Simulation summary

Compound	Symmetry	System	Method	Result
transition state for acid hydrolysis of the W-O bond of WO2(OH)-OWO2OH (a WO3 cluster model) by H3O⁺ in water	-	2 further explicit waters, etchant at 1 mol/L, hydrolysis; at this point: W-O breaks	B3LYP-D4/C-PCM	W–O distance to the leaving group 3.004 angstrom; imaginary frequency magnitude 46 cm^-1
hexagonal Ru	P63/mmc	interstitial O paired with W substituting for Ru, 96-atom host supercell	r2SCAN	W–O distance in the lowest-energy configuration found 1.92 angstrom
the first transition state in the aqueous cleavage of the W-O bond of WO2(OH)-OWO2OH (a cluster model of WO3) by HF2⁻	-	2 further explicit waters, etchant at 1 mol/L, a path on which the metal first binds the new group; at this point: W-F forms	B3LYP-D4/C-PCM	W–O distance to the leaving group 1.845 angstrom; imaginary frequency magnitude 86 cm^-1; d(W–F) of the forming bond 2.890 angstrom; bond angle between the attacking and departing groups 78 deg